- Au<sub>2</sub>NbSbO<sub>6</sub> in C2/m, monoclinic, (111)-oriented surface: r2SCAN meta-GGA (remark: perhaps lowered by a distortion) surface energy 0.8 J m-2
- RhPS in Pca2<sub>1</sub>, orthorhombic, light: 405, lifetime: 1, gap: HSE06, bands: semilocal: a photovoltaic cell's simulation (drift-diffusion, with HSE06's gap and AMSET on r2SCAN's bands) laser power converter efficiency at a wavelength of 405 nm 50.2 %, open-circuit voltage (V<sub>OC</sub>) at a laser wavelength of 405 nm 1.73 V, J<sub>sc</sub>/P<sub>in</sub> (405 nm laser) 327 mA/W, FF under 405 nm laser irradiation 89 %
- Gd<sub>3</sub>Y<sub>13</sub>O<sub>24</sub> in P1, triclinic: r2SCAN meta-GGA shear modulus 65 GPa, tensile modulus 169 GPa
- LiSc<sub>2</sub>O<sub>2</sub>N in P-3m1, trigonal: r2SCAN+rVV10 formation energy -2.9 eV atom⁻¹